Computed values

1. ScMnAl (space group Imma): BEEF-vdW magnetic moment 0.0 μ_B/atom
2. Fe6BGe2 (space group P-62m): DFT-r2SCAN magnetic moment 1.5 μ_B/atom
3. NiBa2O2F2 (space group I4/mmm): revTPSS magnetic moment 0.2 μ_B/atom
4. LuCo2As2 (space group I4/mmm): DFT-PBEsol magnetic moment 0.3 μ_B/atom
5. V2Ti2O7 (space group Fd-3m), on the lattice of Al2Ti2O7: DFT-r2SCAN magnetic moment 0.4 μ_B/atom
6. FeMnCsO6 (space group P-31m): MS0 (remark: not the ground state) magnetic moment 0.4 μ_B/atom
7. Co8Mn4VTa3 (space group Pm-3m): AM05 magnetic moment 1.4 μ_B/atom
8. V3CuO8 (space group C2/m), -0.5% biaxial strain parallel to (010): r2SCAN+D3(BJ) (remark: doubtful: the result may have an error that comes from the set-up or the analysis) magnetic moment 0.2 μ_B/atom
9. PtFeRuV (space group Pmmm): OFR2 (remark: doubtful) magnetic moment 0.5 μ_B/atom
10. Co2CrGe (space group P4/mmm), under 6 GPa: DFT-r2SCAN magnetic moment 1.0 μ_B/atom
11. Ni10Mn (space group C2/m), +3.6% [010] uniaxial strain, lateral dimensions fixed: DFT-r2SCAN magnetic moment 1.0 μ_B/atom
12. Fe4IrAl5 (space group P4/mmm): DFT-PBEsol magnetic moment 0.3 μ_B/atom